Crystal & Space group & System & Functional & Density of electronic states g(E) within roughly 0.2 eV on either side of the Fermi level [states/eV per atom] \\
\hline
AgCu2Al3 & C2 & - & DFT (PBEsol) & 0.307 \\
TaSe2 & P63/mmc & sheet, 1 layer & optB88-vdW & 0.833 \\
4Ha-NbSe2 & - & two-dimensional crystal, 1 monolayer & optB88-vdW & 0.912 \\
NbTiGe2Si2 & C2 & (100) surface plane, 6.4 Å thin film & DFT (PBEsol) & 0.567 \\
RhGe & - & (100) film, about 9 Å thick, with As for the outermost Ge & DFT (PBEsol) & 0.620 \\
CrW4 & R-3m & (0001) surface plane, 9.0 Å thin film & PW91 & 0.945 \\
CuIr & P4/mmm & (110) surface plane, 11.3 Å thin film & DFT (r2SCAN) & 1.627 \\
WTaN2 & Cm & - & DFT (r2SCAN) & 0.495 \\